Within PBEsol, B replacing P (B$_\text{P}$) in ZB InP (uncharged, 2 unpaired e⁻) (remark: rough, as its electronic state depends on the k-points) is found to have a distance from B to In (the 3 nearest In) of 2.29 Å and a distance from B to In (the 4th nearest In) of 2.32 Å.